Simulation summary

* lattice diffusion of Pt in fcc Cu: r2SCAN meta-GGA (remark: this method missed its lab check) Q (formation + migration) 2.31 eV